{"formula": "MgH4TeO6", "sg": "P1, triclinic", "xc": "r²SCAN+rVV10", "ΔH_f [eV per atom]": -1.44}
{"formula": "FeBaTeO6", "sg": "C2/c, monoclinic", "xc": "r²SCAN+U", "ΔH_f [eV per atom]": -1.82}
{"formula": "MgGd2Te4", "sg": "P-3m1, trigonal", "xc": "r2SCAN meta-GGA", "ΔH_f [eV per atom]": -1.44}
{"formula": "TaTl3S4", "sg": "P-43m, cubic", "xc": "HSEsol", "ΔH_f [eV per atom]": -0.65}